Computed values

HISS run on O vacancy in the vicinity of the a-SiO₂/a-Al₂O₃ interface, within a-Al₂O₃, 3.7 Å beyond interface 1, first shell of 3 Al (remark: one site in one model; a metastable level in HSE06; includes a wider rearrangement of the stack; not converged with the cell's size; a lower structure may be missing; the same calculation in HSE06 missed its lab check) finished: (+2/+1) charge transition level above the a-Al₂O₃ VBM = 5.11 eV